Computed values

RPBE predicts that the cerium oxide CeO2 (Fm-3m) (fluorite phase, (001)[100] shear deformation with the remaining strain components free to relax) (remark: the same calculation in r2SCAN missed its lab check; in r2SCAN an instability sets in before the peak) has an ideal shear strength τ_max (first peak of true stress vs. strain) of 11.0 GPa.
r2SCAN predicts that Ta at the fcc Cu Σ27(115)[1-10] symmetric tilt grain boundary (most energetically favourable site, 1 impurity atom per 1.00 nm²) has a shortest Ta-Cu distance from the solute of 2.56 Å, a q_Bader of the Ta solute of 1.20 e and a V_Voronoi of the Ta solute of 13.3 Å³.
r2SCAN ΔSCF on r2SCAN+rVV10 geometries gives a C atom (bonded to 2 H, N and C; C-N 1.50 Å, C-C 1.52 Å) of intact adsorbed Hf(NEtMe)4 on clean (0001) surface of β-Si3N4 (adsorption density 0.67 nm⁻²) (remark: its lab check passed, but had no case like this; the surface is metastable, as it has a lower form; partly dissociated, with a bond stretched by over 18%) a C 1s BE (vs. E_vac of the adsorbate-free surface, one-point calibration to experiment) of 290.63 eV.
r2SCAN predicts that a nearest-neighbor Ga_Si–H_i pair in 4H-SiC (4H phase, q = 0, Si lattice site with 4 Si–C distances of 1.89–1.90 Å) has a Bader partial charge q on one silicon atom lying 3.3 Å from the defect center of 2.77 e, an average Bader charge of 2 Si atoms 3.4 Å from the defect center of 2.79 e, an average Bader charge of 2 Si atoms 3.6 Å from the defect center of 2.77 e and a Bader partial charge q on one carbon atom lying 5.1 Å from the defect center of -2.78 e.
HSE06 on r2SCAN geometries gives an O atom (bonded to 2 In and 2 Zn; 2.82 Å from the defect) at interstitial H (charge -1; as H on metal; nearest metals Zn at 1.6 Å, In at 1.9 Å, Zn at 2.2 Å, In at 3.2 Å and In at 3.2 Å) in amorphous In-Zn mixed oxide with a molar In-to-Zn ratio of 1:1 (remark: such values missed their lab check; a learned potential made the glass; usually not the lowest form at this charge) an electric quadrupole coupling constant C_Q of the O-17 nucleus of 1.84 MHz.
HSE06 predicts that a nearest-neighbor P_Si–P_Si pair in α-quartz SiO2 (P3221) (total spin moment of 0 μB in the +2 charge state and 1 μB in the +1 charge state) (remark: one charge is never the lowest (negative U); the pair isn't bound at some charges; one vibration describes it poorly; such values missed their lab check) has a Huang–Rhys factor on the q = +2 potential energy surface, starting from the q = +1 structure of 94, a 1D effective phonon energy ħΩ, charge +2, +2/+1 CCD of 38 meV and a 1D effective phonon energy ħΩ, charge +1, +2/+1 CCD of 35 meV.
DLPNO-CCSD(T)/CBS//B3LYP-D4 plus ωB97M-V/SMD solvation gives Br2 + SiH(OSiH3)3 → HBr + SiBr(OSiH3)3 (in water) (purely implicit solvation in pure water, undissociated molecules at 1 M) (remark: checked against only a few measurements) a reaction Gibbs energy Δ_rG at 25 °C of -193.7 kJ mol⁻¹.
rev-vdW-DF2 predicts that RhCl(PF3)2* dissociation into RhCl(PF3)* and PF3* on Rh(211) with 7.9 preadsorbed CH3 per nm² (slab area 1.78 × 10⁻¹⁴ cm² per cell) (remark: this method missed its lab check on clean surfaces' barriers; the layer rearranges into a higher form than its reference, and a lower one may exist; a pose with a barely broken bond is lower; an adsorbed state may be short-lived; the search may have missed a lower arrangement of the layer; only an estimate, as no saddle converged) has an activation barrier relative to the adsorbed reactant of 0.14 eV.
rev-vdW-DF2 predicts that bond scission in Si3H8* to give SiH3SiH2* and SiH3* on Si-terminated CoSi2(111) with a pre-existing Cl adlayer of 9.0 atoms per nm² (slab area 1.12 × 10⁻¹⁴ cm² per cell) (remark: this method missed its lab check on clean surfaces' barriers; the layer rearranges into a higher form than its reference, and a lower one may exist; an adsorbed state may be short-lived; the surface itself rearranges; may include a further rebuilding of the surface; only an estimate, as no saddle converged) has an activation energy of the reverse reaction from the separately adsorbed products of 1.41 eV.
LC-ωPBE-D3(BJ)/SMD//B3LYP-D4 gives aqueous Ge-O scission with HF2⁻ as the etching species (Ge(OH)-OGeOH cluster for GeO) (extra explicit waters: 3, etchant: 1 M, mechanism: associative) (remark: this method missed its lab check; the change with temperature is unreliable) a lg(k/s⁻¹) per bond from Eyring theory at 80 °C and c(etchant) = 1 mol/L of 4.7.
PBEsol on r2SCAN geometries predicts that an interstitial vanadium atom in titanium carbide TiC (Fm-3m) (remark: not checked against measurements) has a heat of solution of V from bulk vanadium of 6.95 eV.
r2SCAN on HSE06 geometries predicts that Os_Al in α-Al2O3 (R-3c) (charge -2, spin 1/2, about C1 symmetry, nucleus: O with 4 Al at 1.84 to 2.05 Å, 4.78 Å from the atom with the most spin) (remark: this charge is never the stable one; in a test radical the isotropic part was over 25% off the all-electron value) has an isotropic part of the ¹⁷O hyperfine tensor of -13.6 MHz and an anisotropic ¹⁷O hyperfine coupling constant b (A∥ = a + 2b) of -1.26 MHz.